First-principles data

[r²SCAN+rVV10] free-standing (111) slab of polar orthorhombic (Pca21) Hf0.5Zr0.5O2 with 2 cation layers, polar c axis, alternating Hf/Zr planes, 1 × (F⁻ added to the positive face, O → F on the negative face) per 45 Å² surface cell (remark: not checked against measurements): in-plane surface stress τ in the direction of the 7.14 Å cell vector (positive in tension) = 3.71 N/m, in-plane surface stress normal to the 7.14 Å lattice vector (positive = tensile) = 3.01 N/m, unsigned shear surface stress along the cell's 7.14 Å side = 0.05 N/m